First-principles data

Formula, Symmetry, System, measured, Method, Remark, Heat of formation [eV per atom]
K2Li2SSe, "P4mm, no. 99", -, -, HSE06, -, -1.3
Sr-Ga-Al compound Sr2GaAl, "R3m, no. 160", -, -, r2SCAN+D3(BJ), -, -0.4
Ta8ZrNb, P-1, -, -, HSE06, -, 0.1
Ta-Nb-Mn compound TaNb2Mn3, "P4/mmm, no. 123", -, -, LDA, -, -0.2
mercury copper selenide HgCuSe2, "P3m1, no. 156", -, -, PET-OMAD-S (machine-learned potential), -, -0.1
Ru-Co-Ga compound RuCo2Ga, "Fm-3m, no. 225", -, -, LDA, -, 0.0
Rh6ZnGaSn4, P6/mmm, -, -, HSE06, -, -0.5
Ir-Ag-Cu compound IrAgCu2, "P2/m, no. 10", -, -, PBEsol, -, 0.2
silver metaborate, "C2/m, no. 12", -, -, MACE-MPA-0 (machine-learned potential), -, -1.6
copper cadmium zinc sulfide Cu3CdZn2S6, "P3m1, no. 156", -, -, PBEsol, -, -0.4
Au-Al compound Au2Al3, "P-3m1, no. 164", -, -, HSE06, -, -0.3
Ge2PV6, "P-62m, no. 189", -, -, TPSS, doubtful: it includes the strain energy of another functional's geometry, -0.5
Fe6GeSi2Sn3, "Immm, no. 71", -, -, AM05, -, 0.0
LiTaRuPb, F-43m, -, -, r²SCAN, -, -0.1
MgMn3STe3, "C2, no. 5", -, -, LDA, -, -0.1
zirconium tungsten germanide ZrWGe, "P-62m, no. 189", -, -, PBEsol, -, -0.4
Nb-Al-Co compound NbAlCo4, "F-43m, no. 216", -, -, HSE06, -, 0.3
Ti-V-Cu compound Ti2VCu, "P42/mmc, no. 131", -, -, BEEF-vdW, -, 0.0
CaGe2Zn2, "I4/mmm, no. 139", -, -, PBEsol, -, -0.3
orthorhombic silicon disulfide, "Ibam, no. 72", -, formation enthalpy -250.6 kJ/mol (298 K), rev-vdW-DF2, -, -0.7
Cd2Zn4S5Se, R3m, -, -, vdW-DF3-opt1, -, -0.8
ReSTe, "F-43m, no. 216", -, -, WC, -, -0.4
zirconium niobium boride ZrNbB4, "Pmmm, no. 47", "m/n superlattice, m = 1, n = 1", -, PBEsol, -, -0.9
AgAlC4N4, "P-43m, no. 215", -, -, PBEsol, -, 0.4
strontium cadmium oxide SrCdO2, "Pnma, no. 62", -, -, SCAN+rVV10, -, -2.2
RbInF2Cl2, P4/mmm, -, -, TM, -, -2.2
Ga2AsN, Cm, -, -, SOGGA, -, -0.3
Sc-Ir-Ga compound ScIrGa5, "P4/mmm, no. 123", -, -, PET-OMat-S (machine-learned potential), -, -0.5
Pt-Zn compound PtZn, "P4/nmm, no. 129", -, -, optB88-vdW, -, -0.4
In3AlN3P, P3m1, -, -, PET-OMat-S (machine-learned potential), -, -0.2
GeHfO8Sn2, "C2/m, no. 12", -, -, OFR2, -, -2.2
CsRb2YI6, R3, -, -, HSE06, doubtful: it includes the strain energy of another functional's geometry, -1.7